r2SCAN-D4//ωB97X-D3(BJ) predicts that the gas-phase abstraction Ru(cymene)(chd) + H → Ru(cyclo[C(CH(CH2)(CH3))CHCHC(CH3)CHCH])(chd) + H2 (chd: 1,3-cyclohexadiene, cymene: p-cymene) (remark: the same calculation in ωB97M-V missed its lab check on transition metals' reaction enthalpies) has a reaction enthalpy at 298 K of -26.9 kJ/mol. r2SCAN meta-GGA predicts that In2O3 (Ia-3) with Cl on 4.17% of the O sites (1.9×10²¹ cm⁻³) (periodic array of neutral dopants, at the undoped r2SCAN lattice, no spin-orbit coupling) (remark: not checked against measurements) has a band velocity relative to the undoped band's (corrected for the array's band folding, at the Fermi surface) of 0.99, a spectral weight kept by the unfolded band (at the Fermi surface) of 96 %, a share of the band on Cl (at the Fermi surface) of 1.8 % and a share of the band on the replaced atom before doping (at the Fermi surface) of 1.9 %. r2SCAN meta-GGA gives the F-43m InAs host with cadmium incorporated at 1.56% of the indium lattice positions (2.8×10²⁰ cm⁻³) (regular array of uncharged dopant atoms, r2SCAN+rVV10-optimized cell of the undoped host, spin-orbit effects omitted) (remark: not checked against measurements) a band velocity relative to the undoped band's (corrected for the array's band folding, at the Fermi surface) of 0.98, a spectral weight kept by the unfolded band (at the Fermi surface) of 95 %, a share of the band on Cd (at the Fermi surface) of 1.6 % and a share of the band on the replaced atom before doping (at the Fermi surface) of 0.4 %. r2SCAN-D4//ωB97X-D3(BJ) predicts that the gas-phase dissociative electron attachment e⁻ + Ir(C5Me5)(C2H4) → Ir(C5Me5)⁻ + C2H4 (remark: not checked against measurements) has a thermochemical threshold energy at 0 K of 2.08 eV.